1. (111) face of bare silver, ordered monolayer of the thiol C10H5F17S (R-SH → RS* + ½ H2, R = 1H,1H,2H,2H-perfluorodecyl): optB88-vdW on rev-vdW-DF2 geometries (remark: not checked against measurements; without the metal adatoms that real thiolates bind; a small difference, which magnifies errors) reaction energy per added molecule (on going from 2.32 to 2.78 per nm², negative if favourable) -2.0 eV, reaction energy per added molecule (on going from 2.78 to 3.47 per nm², negative if favourable) -2.1 eV